First-principles data

monoclinic HfO₂ [P2₁/c, #14], carbon dopant on an oxygen site complexed with an oxygen monovacancy (C_O–V_O), energetically preferred configuration in each charge state
functional: DD-r2SCAN
remark: not checked against measurements
Ω_rel at q = 0: 5.9 Å³
slope of the defect formation energy versus biaxial strain in the (001) plane (tensile positive) for charge state 0: -41 meV/%
dE_f/dε (uniaxial stress ∥ [100], tensile ε > 0, q = 0): -44 meV/%